Task: estimate the HSE06 with spin-orbit coupling where it matters, over all directions result for orthorhombic TlSrVO<sub>4</sub> (space group P2<sub>1</sub>2<sub>1</sub>2<sub>1</sub>, no. 19).
Answer: electron band mass 2.23 mₑ

Task: estimate the r²SCAN+rVV10 result for orthorhombic GdBiS<sub>3</sub> (space group Pnma, no. 62).
Answer: electron band mass 0.99 mₑ

Task: estimate the r²SCAN, without spin-orbit coupling, over all directions result for orthorhombic Zr<sub>3</sub>WN<sub>6</sub> (space group Cmc2<sub>1</sub>, no. 36).
Answer: electron band mass 1.07 mₑ

Task: estimate the HSE06 with spin-orbit coupling where it matters, over all directions result for rhombohedral SrThN<sub>2</sub> (space group R-3m, no. 166).
Answer: electron band mass 0.43 mₑ

Q: What does r²SCAN+rVV10, without spin-orbit coupling, over all directions give for orthorhombic BaSnS<sub>3</sub> (space group Pnma, no. 62)?
A: The electron band mass is 0.76 mₑ.

Task: estimate the r²SCAN result for wurtzite-derived Mg<sub>2</sub>PN<sub>3</sub>.
Answer: electron band mass 0.41 mₑ

Q: What does HSE06 with spin-orbit coupling where it matters, over all directions give for chalcopyrite MgSiAs2 (space group I-42d) (carriers: electrons)?
A: The electron band mass is 0.35 mₑ.

Q: What does HSE06 with spin-orbit coupling where it matters, over all directions give for tetragonal Cu<sub>2</sub>MgSnTe<sub>4</sub> (space group I-42m, no. 121) (carriers: electrons)?
A: The electron band mass is 0.19 mₑ.

Task: estimate the HSE06 with spin-orbit coupling where it matters, over all directions result for Ruddlesden–Popper Ba<sub>3</sub>Sn<sub>2</sub>O<sub>7</sub>.
Answer: electron band mass 0.38 mₑ

Task: estimate the HSE06 with spin-orbit coupling where it matters, over all directions result for trigonal Ba<sub>3</sub>In<sub>2</sub>WO<sub>9</sub> (space group P-3m1, no. 164).
Answer: electron band mass 2.93 mₑ

Q: What does r²SCAN+rVV10 give for half-Heusler ScNiBi?
A: The electron band mass is 0.73 mₑ.

Q: What does HSE06 with spin-orbit coupling where it matters, over all directions give for orthorhombic Zn<sub>2</sub>TaN<sub>3</sub> (space group Cmc2<sub>1</sub>, no. 36)?
A: The electron band mass is 0.80 mₑ.

Task: estimate the r²SCAN+rVV10 result for monoclinic CuMgInTe<sub>3</sub> (space group Cm, no. 8).
Answer: electron band mass 0.14 mₑ

Task: estimate the HSE06 with spin-orbit coupling where it matters, over all directions result for tetragonal Ba<sub>2</sub>ZnN<sub>2</sub> (space group I4/mmm, no. 139).
Answer: electron band mass 0.64 mₑ

Q: What does r²SCAN, without spin-orbit coupling, over all directions give for orthorhombic zinc germanium nitride?
A: The electron band mass is 0.21 mₑ.

Q: What does r²SCAN, without spin-orbit coupling, over all directions give for orthorhombic Ca<sub>2</sub>CdP<sub>2</sub> (space group Cmc2<sub>1</sub>, no. 36)?
A: The electron band mass is 0.46 mₑ.

Q: What does HSE06 with spin-orbit coupling where it matters, over all directions give for monoclinic Ba<sub>2</sub>UO<sub>5</sub> (space group C2/c, no. 15)?
A: The electron band mass is 11.47 mₑ.

Q: What does HSE06 with spin-orbit coupling where it matters, over all directions give for triclinic La<sub>4</sub>AgO<sub>7</sub> (space group P-1, no. 2) (carriers: electrons) (remark: without spin-orbit coupling)?
A: The electron band mass is 1.55 mₑ.

Q: What does r²SCAN+rVV10, without spin-orbit coupling, over all directions give for tetragonal Ca<sub>4</sub>ZnO<sub>5</sub> (space group I4, no. 79)?
A: The electron band mass is 0.45 mₑ.

Q: What does r²SCAN+rVV10 give for rhombohedral La<sub>3</sub>ScO<sub>6</sub> (space group R-3, no. 148)?
A: The electron band mass is 0.78 mₑ.

Task: estimate the HSE06 with spin-orbit coupling where it matters, over all directions result for monoclinic PrSbO<sub>4</sub> (space group P2<sub>1</sub>/c, no. 14) (remark: without spin-orbit coupling).
Answer: electron band mass 0.55 mₑ

Task: estimate the r²SCAN+rVV10 result for orthorhombic GdBiSe<sub>3</sub> (space group Pnma, no. 62).
Answer: electron band mass 1.26 mₑ

Task: estimate the HSE06 with spin-orbit coupling where it matters, over all directions result for tetragonal Ag<sub>2</sub>MgSiO<sub>4</sub> (space group I-4, no. 82).
Answer: electron band mass 0.41 mₑ

Task: estimate the HSE06 with spin-orbit coupling where it matters, over all directions result for Ga3AlN4 (space group Cm).
Answer: electron band mass 0.24 mₑ